DFT results

When Ta4Si3Ge (space group Pmmm, no. 47) is calculated with GGA-PBEsol, the volumetric mass density is 11.67 g cm⁻³, the average distance from each atom to its closest neighbor is 2.580 angstrom, the unit-cell parameter a is 3.538 angstrom, the b-axis length is 4.679 angstrom, the lattice parameter c is 7.571 angstrom and the mean separation ⟨d⟩ between tantalum and its 12 closest neighbors is 2.845 angstrom.

We ran GGA-PBE on Li3PSe2S2 (space group P-42m) (2 + 2 superlattice) and found that its volumetric mass density is 2.632 g cm⁻³, its average distance from each atom to its closest neighbor is 2.277 angstrom, its unit-cell parameter a is 5.768 angstrom, its lattice parameter c is 10.39 angstrom, its mean separation ⟨d⟩ between selenium and its 4 closest neighbors is 2.474 angstrom and its mean separation ⟨d⟩ between sulfur and its 4 closest neighbors is 2.386 angstrom.

When MgCdHg4Se6 (space group C2, no. 5) (1 + 1 superlattice) is calculated with GGA-PBEsol, the volumetric mass density is 7.862 g cm⁻³, the average distance from each atom to its closest neighbor is 2.548 angstrom, the unit-cell parameter a is 7.214 angstrom, the b-axis length is 4.239 angstrom, the lattice parameter c is 19.58 angstrom and the lattice parameter β (conventional cell) is 94.60 degrees.

We ran GGA-PBE on Cd3ZnS2TeSe (space group Pm, no. 6) (1 + 1 superlattice) and found that its volumetric mass density is 5.032 g cm⁻³, its average distance from each atom to its closest neighbor is 2.549 angstrom, its unit-cell parameter a is 7.077 angstrom, its b-axis length is 4.260 angstrom, its lattice parameter c is 7.369 angstrom and its lattice parameter β (conventional cell) is 90.02 degrees.

When Sn2Ge2S4Se3Te (space group P3m1, no. 156) (4 + 4 superlattice) is calculated with PBE+D3(BJ), the volumetric mass density is 5.327 g cm⁻³, the average distance from each atom to its closest neighbor is 2.595 angstrom, the unit-cell parameter a is 3.645 angstrom, the lattice parameter c is 47.43 angstrom, the mean separation ⟨d⟩ between tin and its 6 closest neighbors is 2.660 angstrom and the mean separation ⟨d⟩ between germanium and its 6 closest neighbors is 2.568 angstrom.

When SnMoNi6 (space group P21/m, no. 11) (2 + 2 superlattice) is calculated with GGA-PBEsol, the volumetric mass density is 9.872 g cm⁻³, the average distance from each atom to its closest neighbor is 2.484 angstrom, the unit-cell parameter a is 4.449 angstrom, the b-axis length is 4.183 angstrom, the lattice parameter c is 10.25 angstrom and the lattice parameter β (conventional cell) is 90.33 degrees.

We ran r²SCAN on Ti2TaNbCu2Ru2 (space group Pmmm, no. 47) (1 + 1 superlattice) and found that its volumetric mass density is 9.696 g cm⁻³, its average distance from each atom to its closest neighbor is 2.673 angstrom, its unit-cell parameter a is 4.399 angstrom, its b-axis length is 4.410 angstrom, its lattice parameter c is 6.169 angstrom and its mean separation ⟨d⟩ between ruthenium and its 8 closest neighbors is 2.689 angstrom.

When ZrTiGe2 (space group Pmn21, no. 31) is calculated with GGA-PBE, the volumetric mass density is 6.691 g cm⁻³, the average distance from each atom to its closest neighbor is 2.656 angstrom, the unit-cell parameter a is 3.860 angstrom, the b-axis length is 6.900 angstrom, the lattice parameter c is 5.299 angstrom and the mean separation ⟨d⟩ between germanium and its 9 closest neighbors is 2.745 angstrom.

We ran GGA-PBE on Cu2MnSnSe2S2 (space group Fmm2, no. 42) (1 + 1 superlattice) and found that its volumetric mass density is 4.851 g cm⁻³, its average distance from each atom to its closest neighbor is 2.381 angstrom, its unit-cell parameter a is 7.982 angstrom, its b-axis length is 7.997 angstrom, its lattice parameter c is 11.21 angstrom and its mean separation ⟨d⟩ between sulfur and its 4 closest neighbors is 2.380 angstrom.

We ran GGA-PBEsol on In2Ga2P2SbAs (space group P3m1, no. 156) (1 + 1 superlattice) and found that its volumetric mass density is 5.131 g cm⁻³, its average distance from each atom to its closest neighbor is 2.493 angstrom, its unit-cell parameter a is 4.129 angstrom, its lattice parameter c is 13.76 angstrom, its mean separation ⟨d⟩ between arsenic and its 4 closest neighbors is 2.496 angstrom and its mean separation ⟨d⟩ between antimony and its 4 closest neighbors is 2.731 angstrom.

When HfSn3Se4S4 (space group Cm) (2 + 2 superlattice) is calculated with PBE+D3(BJ), the volumetric mass density is 5.641 g cm⁻³, the average distance from each atom to its closest neighbor is 2.608 angstrom, the unit-cell parameter a is 24.59 angstrom, the b-axis length is 3.721 angstrom, the lattice parameter c is 6.516 angstrom and the lattice parameter β (conventional cell) is 104.9 degrees.

We ran GGA-PBE on HfNbC2 (space group P-6m2) and found that its volumetric mass density is 8.781 g cm⁻³, its average distance from each atom to its closest neighbor is 2.181 angstrom, its unit-cell parameter a is 3.777 angstrom, its lattice parameter c is 4.522 angstrom and its mean separation ⟨d⟩ between hafnium and its 5 closest neighbors is 2.213 angstrom.

We ran GGA-PBEsol on CdHgO2 (space group P3m1, no. 156) and found that its volumetric mass density is 8.549 g cm⁻³, its average distance from each atom to its closest neighbor is 2.207 angstrom, its unit-cell parameter a is 3.685 angstrom, its lattice parameter c is 5.699 angstrom and its mean separation ⟨d⟩ between cadmium and its 4 closest neighbors is 2.198 angstrom.

When Ti2TaNbMo4 (space group P21/m, no. 11) (2 + 2 superlattice) is calculated with GGA-PBE, the volumetric mass density is 9.520 g cm⁻³, the average distance from each atom to its closest neighbor is 2.720 angstrom, the unit-cell parameter a is 2.826 angstrom, the b-axis length is 8.823 angstrom, the lattice parameter c is 10.61 angstrom and the lattice parameter β (conventional cell) is 96.69 degrees.

When HfTiZr2N4 (space group Pmm2) (2 + 2 superlattice) is calculated with GGA-PBEsol, the volumetric mass density is 8.696 g cm⁻³, the average distance from each atom to its closest neighbor is 2.206 angstrom, the unit-cell parameter a is 3.100 angstrom, the b-axis length is 5.345 angstrom, the lattice parameter c is 10.71 angstrom and the mean separation ⟨d⟩ between hafnium and its 6 closest neighbors is 2.226 angstrom.

We ran GGA-PBE on Y4AlInN6 (space group Pmmm, no. 47) (1 + 1 superlattice) and found that its volumetric mass density is 5.926 g cm⁻³, its average distance from each atom to its closest neighbor is 2.332 angstrom, its unit-cell parameter a is 3.357 angstrom, its b-axis length is 4.857 angstrom, its lattice parameter c is 9.993 angstrom and its mean separation ⟨d⟩ between indium and its 6 closest neighbors is 2.395 angstrom.

When Co2Pd2BiSbAs2 (space group Pmm2, no. 25) (1 + 1 superlattice) is calculated with r²SCAN, the volumetric mass density is 9.623 g cm⁻³, the average distance from each atom to its closest neighbor is 2.523 angstrom, the unit-cell parameter a is 3.802 angstrom, the b-axis length is 5.472 angstrom, the lattice parameter c is 6.729 angstrom and the mean separation ⟨d⟩ between antimony and its 6 closest neighbors is 2.631 angstrom.

When Li2CuSb (space group F-43m, no. 216) is calculated with GGA-PBE, the volumetric mass density is 5.175 g cm⁻³, the average distance from each atom to its closest neighbor is 2.748 angstrom, the unit-cell parameter a is 6.347 angstrom and the mean separation ⟨d⟩ between antimony and its 8 closest neighbors is 2.748 angstrom.

When BaSrPt2As2 (space group P-3m1, no. 164) (3 + 3 superlattice) is calculated with DFT-LDA, the volumetric mass density is 8.913 g cm⁻³, the average distance from each atom to its closest neighbor is 2.746 angstrom, the unit-cell parameter a is 4.241 angstrom, the lattice parameter c is 27.45 angstrom, the mean separation ⟨d⟩ between strontium and its 12 closest neighbors is 3.285 angstrom and the mean separation ⟨d⟩ between barium and its 12 closest neighbors is 3.418 angstrom.

We ran GGA-PBEsol on HgMgS2 (space group P63mc) and found that its volumetric mass density is 5.000 g cm⁻³, its average distance from each atom to its closest neighbor is 2.477 angstrom, its unit-cell parameter a is 4.092 angstrom, its lattice parameter c is 13.24 angstrom and its mean separation ⟨d⟩ between magnesium and its 4 closest neighbors is 2.462 angstrom.

We ran GGA-PBE on MoWO6 (space group P21/m, no. 11) (2 + 2 superlattice) and found that its volumetric mass density is 5.382 g cm⁻³, its average distance from each atom to its closest neighbor is 1.816 angstrom, its unit-cell parameter a is 4.107 angstrom, its b-axis length is 5.314 angstrom, its lattice parameter c is 10.62 angstrom and its lattice parameter β (conventional cell) is 90.01 degrees.

When CaMgCd2Cl8 (space group P2/m, no. 10) (1 + 1 superlattice) is calculated with PBE+D3(BJ), the volumetric mass density is 3.201 g cm⁻³, the average distance from each atom to its closest neighbor is 2.604 angstrom, the unit-cell parameter a is 6.641 angstrom, the b-axis length is 3.843 angstrom, the lattice parameter c is 11.85 angstrom and the lattice parameter β (conventional cell) is 100.9 degrees.

We ran GGA-PBEsol on PbHfN2 (space group Ima2) and found that its volumetric mass density is 9.705 g cm⁻³, its average distance from each atom to its closest neighbor is 2.108 angstrom, its unit-cell parameter a is 6.130 angstrom, its b-axis length is 8.292 angstrom, its lattice parameter c is 5.571 angstrom and its mean separation ⟨d⟩ between hafnium and its 4 closest neighbors is 2.046 angstrom.

We ran GGA-PBEsol on HfSiO4 (space group I41md, no. 109) and found that its volumetric mass density is 7.395 g cm⁻³, its average distance from each atom to its closest neighbor is 1.808 angstrom, its unit-cell parameter a is 6.381 angstrom, its lattice parameter c is 5.968 angstrom and its mean separation ⟨d⟩ between hafnium and its 6 closest neighbors is 2.050 angstrom. Experiment gives HfSiO4 (tetragonal, I41/amd) a density of 7 g/cm³ (298 K).

We ran DFT-LDA on Lu2Au2SnGe (space group P3m1, no. 156) (2 + 2 superlattice) and found that its volumetric mass density is 12.81 g cm⁻³, its average distance from each atom to its closest neighbor is 2.739 angstrom, its unit-cell parameter a is 4.456 angstrom, its lattice parameter c is 14.10 angstrom, its mean separation ⟨d⟩ between germanium and its 10 closest neighbors is 2.925 angstrom and its mean separation ⟨d⟩ between tin and its 10 closest neighbors is 2.989 angstrom.

We ran GGA-PBEsol on TaNbAsP (space group Imm2, no. 44) (3 + 3 superlattice) and found that its volumetric mass density is 9.673 g cm⁻³, its average distance from each atom to its closest neighbor is 2.538 angstrom, its unit-cell parameter a is 3.348 angstrom, its b-axis length is 3.399 angstrom, its lattice parameter c is 34.37 angstrom and its mean separation ⟨d⟩ between niobium and its 6 closest neighbors is 2.562 angstrom.

We ran GGA-PBE on BaSrMg4Bi4 (space group P-3m1, no. 164) (2 + 2 superlattice) and found that its volumetric mass density is 5.684 g cm⁻³, its average distance from each atom to its closest neighbor is 3.089 angstrom, its unit-cell parameter a is 4.887 angstrom, its lattice parameter c is 32.71 angstrom, its mean separation ⟨d⟩ between barium and its 6 closest neighbors is 3.590 angstrom and its mean separation ⟨d⟩ between strontium and its 6 closest neighbors is 3.468 angstrom.

We ran GGA-PBE on Co2AgPd (space group P-6m2, no. 187) (1 + 1 superlattice) and found that its volumetric mass density is 9.885 g cm⁻³, its average distance from each atom to its closest neighbor is 2.642 angstrom, its unit-cell parameter a is 2.705 angstrom, its lattice parameter c is 8.802 angstrom, its mean separation ⟨d⟩ between silver and its 12 closest neighbors is 2.742 angstrom and its mean separation ⟨d⟩ between palladium and its 12 closest neighbors is 2.663 angstrom.

When KLaHfSnO6 (space group P4mm, no. 99) (1 + 1 superlattice) is calculated with GGA-PBEsol, the volumetric mass density is 7.034 g cm⁻³, the average distance from each atom to its closest neighbor is 2.188 angstrom, the unit-cell parameter a is 4.064 angstrom, the lattice parameter c is 8.164 angstrom, the mean separation ⟨d⟩ between tin and its 6 closest neighbors is 2.049 angstrom and the mean separation ⟨d⟩ between hafnium and its 6 closest neighbors is 2.050 angstrom.

We ran GGA-PBEsol on Hf3ZrSiCN2 (space group Pm) (1 + 1 superlattice) and found that its volumetric mass density is 10.74 g cm⁻³, its average distance from each atom to its closest neighbor is 2.310 angstrom, its unit-cell parameter a is 5.839 angstrom, its b-axis length is 3.309 angstrom, its lattice parameter c is 5.891 angstrom and its lattice parameter β (conventional cell) is 109.3 degrees.

We ran PBE+D3(BJ) on Zr2S2SeTe (space group P3m1, no. 156) and found that its volumetric mass density is 5.117 g cm⁻³, its average distance from each atom to its closest neighbor is 2.631 angstrom, its unit-cell parameter a is 3.722 angstrom, its lattice parameter c is 12.26 angstrom and its mean separation ⟨d⟩ between zirconium and its 6 closest neighbors is 2.676 angstrom.

When AgCuIn2Se2S2 (space group C2, no. 5) (1 + 1 superlattice) is calculated with GGA-PBE, the volumetric mass density is 5.136 g cm⁻³, the average distance from each atom to its closest neighbor is 2.439 angstrom, the unit-cell parameter a is 8.221 angstrom, the b-axis length is 11.77 angstrom, the lattice parameter c is 5.833 angstrom and the lattice parameter β (conventional cell) is 134.4 degrees.